Crystal & Space group & Case & Functional & Remark & Result \\
\hline
acac loss from adsorbed AlH$_2$(acac), giving AlH$_2$* + acac*, on Ir(111) & - & acac: acetylacetonate & rev-vdW-DF2 & this method missed its lab check; a bond is so stretched that an adsorbate may be little more than its pieces; the path may rise further; the barrier may be far too high, as the path may not begin at the reactant's lowest pose; only an estimate, as no saddle converged & intrinsic activation energy of the surface step, from the adsorbed reactant 3.63 eV \\
gas-phase dissociative ionization e⁻ + MoMeF2 → MoMeF + F⁺ + 2 e⁻ & - & - & r2SCAN-D4//ωB97X-D3(BJ) & not checked against measurements & 0 K thermochemical limit for the reaction 22.97 eV \\
cyclo[C(CHCH3)CHCHCHCH] adsorbed on Rh(211) & - & - & detailed balance with unit sticking on RPBE//rev-vdW-DF2 & the same calculation in rev-vdW-DF2 missed its lab check on binding energies & log10 k$_{des}$ (s⁻¹) at 200 °C 0.3; log10 k$_{des}$ (s⁻¹) at 300 °C 3.5; log10 k$_{des}$ (s⁻¹) at 400 °C 5.8 \\
free-standing (110) slab of tetragonal (P42/nmc) Hf$_{0.5}$Zr$_{0.5}$O$_2$ with 6 cation layers & - & indexed on a 3.6 × 3.6 × 5.2 Å cell, Hf and Zr in alternate planes, at -3% biaxial strain, bare & PBEsol on r2SCAN+rVV10 geometries & not checked against measurements; it may have no barrier to the lower form; only metastable & surface energy (mean of both faces, relative to the equally strained crystal) 1.7 J m-2; E − E$_{bulk}$(monoclinic P21/c, unstrained) 609.6 meV per cation; absolute vacuum-level difference between the two surfaces 0.00 eV \\
(Mg, Ti)-codoped w-Al$_{0.67}$Sc$_{0.33}$N with Mg on 8.33% and Ti on 8.33% of cation sites & - & stress-free, one quasi-random Al24Sc16Ti4Mg4N48 cell, uniform polarization reversal through the layered hexagonal structure & HSE06 on r2SCAN+rVV10 geometries & not checked against measurements & energy barrier to polarisation reversal, ΔE$_b$ 30.0 meV per formula unit \\
TiN & Fm-3m & B step (close-packed, with a triangular microfacet) on the N-ended (111) surface, unreconstructed, one layer high, from the vicinal (553) surface with terraces 11.2 Å wide, lowest-energy edge termination in PBEsol at midway chemical potentials, whose least coordinated atom is N with 3 neighbours, with 0.67 fewer N atoms per period than the crystal and its terraces would have & PBEsol & - & relaxation-induced lowering of the step energy E$_{step}$ per repeat unit along the edge -1525 meV; number of extra broken bonds per step period relative to the terraces (2.53 Å cutoff) 0.0; repeat distance along the step 2.98 Å; height of the surface step 2.43 Å \\
monoclinic HfO2 & P21/c & interstitial H next to interstitial N, net spin 0 μB at charge 0 and 1 μB at charge -1 & HISS & a lower electronic state was found; one charge is never the lowest (negative U); the host also self-traps holes; from an extrapolated curve; such barriers missed their lab check, and real ones can be far lower & Marcus barrier for valence-band hole capture by the -1 charge state 0.05 eV \\
bilayer WSe$_2$ (0° twist, sliding from AbA BcB to AbA CaC) & - & under a vertical pressure of 2 GPa, sites lettered from the bottom, anions in capitals & LDA & not checked against measurements & monolayer 2D elastic constant C11 133.7 N/m; monolayer 2D elastic constant C12 23.4 N/m \\